LDA on r²SCAN+rVV10 geometries predicts that a free-standing (001) film of 2 cation layers cut from monoclinic (P21/c) ZrO2 (with 2 × (O replaced by 2 F) on each face per 27 Å² cell) (remark: not checked against measurements; the bare film is only metastable) has a surface reaction energy for HF on the bare film, per O swapped for 2 F with H₂O eliminated (negative if downhill) of -2.548 eV.